Calculated properties

LiSnBr3 (space group R3c), (11-20) surface, 7.2 Å film by PBEsol -> surface energy 0.15 J/m²
CuPd₈Si₂(001) (space group Immm), t_film = 17.1 Å by r2SCAN -> surface energy 1.53 J/m²
ZnCoZr(101̄0) (space group P6̄2m), t_film = 11.7 Å by rVV10 (remark: doubtful: it includes the strain energy of another functional's geometry) -> surface energy 2.07 J/m²
AlCaF₆(001) (space group Fm3̄m), t_film = 4.0 Å by r2SCAN-L (remark: doubtful: it includes the strain energy of another functional's geometry) -> surface energy 0.40 J/m²
ZrMg₂O₄(010) (space group C2/m), t_film = 6.6 Å by optB86b-vdW (remark: doubtful: it includes the strain energy of another functional's geometry) -> surface energy 1.38 J/m²
ZrInSn (space group Cmcm), (001) surface, 8.3 Å film by r2SCAN+SOC (remark: doubtful: it includes the strain energy of another functional's geometry) -> surface energy 1.19 J/m²
NaCl-type scandium arsenide(001), t_film = 13.5 Å by LDA (remark: doubtful: it includes the strain energy of another functional's geometry) -> surface energy 0.91 J/m²
Ga₃PtSr₃Ge₂(101̄0) (space group P6̄2m), t_film = 12.4 Å by MACE-MPA-0 (machine-learned potential) -> surface energy 0.63 J/m²
Al₄RhY₂Ge₂(101) (space group I4/mmm), t_film = 8.1 Å by PET-OMat-S (machine-learned potential) -> surface energy 1.26 J/m²
SrBaGe₃(001) (space group Cmcm), t_film = 4.2 Å by HSE06 (remark: doubtful: it includes the strain energy of another functional's geometry) -> surface energy 0.58 J/m²
RbTlAu2I4 (space group I222), (001) surface, 13.0 Å film by SCAN+rVV10 (remark: doubtful: it includes the strain energy of another functional's geometry) -> surface energy 0.16 J/m²
cation-ordered orthorhombic zinc titanium nitride(010), t_film = 16.2 Å by HSE06 -> surface energy 1.72 J/m²
Al₂V₅(100) (space group C2/m), t_film = 4.6 Å by PBEsol -> surface energy 2.49 J/m²
PdY₂Ge(010) (space group Amm2), t_film = 11.6 Å by PBEsol -> surface energy 1.46 J/m²
AlZnY₄(101) (space group P4/mmm), t_film = 10.1 Å by LDA (remark: doubtful: it includes the strain energy of another functional's geometry) -> surface energy 1.47 J/m²
Fr2MgF4 (space group I4/mmm), (100) surface, 10.5 Å film by r2SCAN+SOC (remark: doubtful: it includes the strain energy of another functional's geometry) -> surface energy 0.37 J/m²